Calculations on a Ga atom (bonded to 4 O; 3.61 Å from the defect) at an O vacancy holding two H (charge +2; as one H on metal and a hydroxyl; the missing O was bonded to 2 Ga and 2 Zn; nearest metals Ga at 1.7 Å, Ga at 2.3 Å, Zn at 2.4 Å, Zn at 2.5 Å and Ga at 3.5 Å) in a-GaZnO (Ga:Zn = 2:1) with r2SCAN (remark: such values missed their lab check; a learned potential made the glass) yield a C_Q(⁷¹Ga) of -14.4 MHz and an EFG tensor asymmetry of 0.26.
With LAK on r²SCAN geometries, we obtain for a Ga atom (bonded to 4 O at 1.78 to 1.92 Å) in a-GaZnO (Ga:Zn = 1:1) (quenched, defect-free, sample ID 6) (remark: such values missed their lab check; a learned potential made the glass) a C_Q(⁷¹Ga) of 28.0 MHz.
Calculations on a Ga atom (with a share of the trapped electrons; neighbours O at 1.94, 1.94, 1.96 and 2.10 Å; nearest metal Ga at 2.40 Å; 1.88 Å from the defect) at an O vacancy holding one H (charge -1; as H on metal; the missing O was bonded to 3 Ga; nearest metals Ga at 1.6 Å, Ga at 1.9 Å, Ga at 2.1 Å, Ga at 3.2 Å and Ga at 3.4 Å) in amorphous Ga2O3 with r2SCAN (remark: such values missed their lab check; a learned potential made the glass; metals trap two of the electrons) yield a C_Q(⁷¹Ga) of 26.0 MHz and an EFG tensor asymmetry of 0.31.
With r2SCAN, we obtain for a Ga atom (bonded to 5 O; 3.09 Å from the defect) at an O vacancy (charge 0; the missing O was bonded to 3 Ga; nearest metals Ga at 1.2 Å, Ga at 1.7 Å, Ga at 2.6 Å, Ga at 3.1 Å and Ga at 3.1 Å) in a-GaZnO (Ga:Zn = 5:1) (remark: such values missed their lab check; a learned potential made the glass; includes a lasting rearrangement of the glass) a C_Q(⁷¹Ga) of 22.0 MHz and an EFG tensor asymmetry of 0.23.